Computed values

orthorhombic Sn₄La (No. 74); r²SCAN; formation energy -0.39 eV atom⁻¹
Ta10Nb (C2/m); r²SCAN; formation energy 0.00 eV atom⁻¹
orthorhombic AlAu₅Pd₆ (No. 71); r²SCAN; formation energy -0.29 eV atom⁻¹
orthorhombic Au₃PdSc₄ (No. 47); r²SCAN; formation energy -0.86 eV atom⁻¹
orthorhombic Mo₆VTa (No. 65); r²SCAN; formation energy -0.10 eV atom⁻¹
tetragonal InNi₉Ge₂ (No. 123); r²SCAN; formation energy -0.17 eV atom⁻¹
Na3LiBe2H8 (P-3m1); r²SCAN; formation energy -0.32 eV atom⁻¹
monoclinic ThAu₂Rb₂Se₄ (No. 12); r2SCAN+rVV10; formation energy -1.20 eV atom⁻¹